According to EAM (force field), Co3Pt2Ni3 (Pmmm) has a modulus of rigidity (Hill average) of 60.69 GPa, a Young's modulus (Voigt–Reuss–Hill average) of 165.4 GPa and a ν_VRH of 0.362.

At the DFT (PBEsol) level, the neutral V_Cs defect in Cs2HF (R-3m) (supercell size: 28 atoms) shows a net spin magnetization integrated over the cell of 1 Bohr magnetons and a largest on-site spin moment of 0.047 Bohr magnetons.

At the PBE+D3(BJ) level, a 2D sheet of ordered In0.5Ga0.5S (R3m) (N = 3 layers) shows a cleavage energy Ecl of 0.30 J/m².

At the r2SCAN meta-GGA level, the Ge_P defect in Ca2Sc2CP2 (P-6m2) (25% Ge-doped) shows a near-Fermi-level density of states (DOS, window half-width ≈ 0.4 eV) of 0.202 states/eV per atom.

At the rev-vdW-DF2 level, a 2D sheet of CuSnO2 (P4mm) (1L) (remark: doubtful) shows a work function φ of 5.33 eV.

At the DFT-LDA level, LaY7O8H8 (P4mm) shows an electron effective mass of 0.57 mₑ.

According to r2SCAN meta-GGA, a KSnAs(10-10) slab (P6_3mc) (film 7.1 angstroms in thickness) has a mean nearest-neighbour distance of 2.859 angstrom, a z_max − z_min of the slab's atomic positions of 6.194 angstrom and a shortest interatomic distance of 2.682 angstrom.

At the DFT (PBEsol) level, the S_As defect (next to 4 Ga) in ordered Al0.2Ga0.8As (I-4) (1 in every 15 substituted) shows a computed largest energy gap near the Fermi level of 0.623 eV and a computed energy gap between occupied and unoccupied states of 0.000 eV. In the lab, Al0.2Ga0.8As (alloy, F-43m) shows a band gap of 1.7 eV (film, host layers of quantum well solar cell).

At the PBEsol+D3(BJ) level, an ordered Cd0.5Zn0.5O(100) slab (Pmn2_1) (film 5.1 angstroms in thickness) shows an ionization potential (IP) of 5.60 eV.

According to PBE0@PBE, a 2D sheet of ordered Hf0.5Zr0.5S2 (C2/m) (1L) has a conduction band minimum below the vacuum level of 4.55 eV.

At the AM05 level, the neutral V_Sb defect in MgAgAs-type LuNiSb (supercell size: 24 atoms, reference: pure elements) shows an energy of formation of 4.88 eV.

According to PBE0@PBE, a 2D sheet of HfSSe (P2/m) (N = 3 layers) has a computed band gap of 1.92 eV.

At the DFT (PBEsol) level, the C_N defect (site 3 of 3) in In5AlN6 (P-4m2) (8.33% C-doped) shows a lattice parameter along the a axis of 3.453 angstrom, a cell parameter along the c axis of 14.80 angstrom, an avg. dopant–NN distance (4 neighbors) of 2.095 angstrom and a lattice volume change on a per-atom basis of 1.094 %.

At the r2SCAN meta-GGA level, Co2NiSi6 (Immm) (remark: doubtful: it includes the strain energy of another functional's geometry) shows an E_f of -0.43 eV atom⁻¹.

According to HSE06@PBE, an ordered LiTa0.5Nb0.5O3(010) slab (Amm2) (film 9.8 angstroms in thickness) has a computed band gap of 5.10 eV.

According to DFT (PBEsol), a HCdOCl(11-20) slab (P6_3mc) (film 5.5 angstroms in thickness) has an ionization potential (IP) of 7.42 eV.

According to DFT (PBEsol), a neutral Sn vacancy in Zn2SnGeO6 (R3) (40-atom cell) has a mean outward relaxation of the nearest neighbours around the defect of 0.129 angstrom and a maximum host-atom displacement of 0.475 angstrom.

At the SevenNet-0 (machine-learned potential) level, Li4Ag4S3O (Imm2) shows a volume of 20.7 Å³ per atom.

At the DFT (PBEsol) level, Pb4SnSe4Te (R3m) shows an E_f of -0.49 eV atom⁻¹.

According to r2SCAN meta-GGA, ordered Sn0.25Ge0.25Si0.5O2 (Cmm2) has a lattice parameter along the a axis of 6.123 angstrom, a unit cell dimension b of 6.266 angstrom and a cell parameter along the c axis of 5.755 angstrom.

At the r²SCAN+rVV10 level, the Sb_Sn defect in TiSnS4 (P3m1) (1 in every 4 substituted) (remark: doubtful: it includes the strain energy of another functional's geometry) shows a substitution energy of 1.30 eV.

According to r²SCAN+rVV10, a 2D sheet of CdI2-type GeI2 (P-3m1) (1L) has an ionization potential (IP) of 6.03 eV.

According to r2SCAN meta-GGA, WN (P6_3mc) has a near-Fermi-level density of states (DOS, window half-width ≈ 0.4 eV) of 0.653 states/eV per atom.

At the PET-OMAD-S+D3(BJ) (machine-learned potential) level, a 2D sheet of Sb2S3 (R-3m) (1L) shows a cleavage energy Ecl of 0.57 J/m².